Calculated properties

According to binary-encounter-Bethe (BEB) theory on Hartree-Fock orbitals with an ωB97M-V threshold, gaseous TaF4(OiPr) (name: tetrafluoro(isopropoxo)tantalum) (remark: not checked against measurements) has a total EI cross section (12 eV) of 0.00843 Å² and a total EI cross section (15 eV) of 0.306 Å².
According to optB86b-vdW on r2SCAN geometries, In_N in N1 V1 [P-6m2] (chemical potentials bounded by the elemental phases or spontaneous vacancy formation, competing compounds not considered) (remark: not checked against measurements; a structure wasn't relaxed in its final electronic state) has a solution energy of In under V-rich conditions, relative to bulk In of 10.52 eV and a solution energy of In under N-rich conditions, relative to bulk In of 13.26 eV.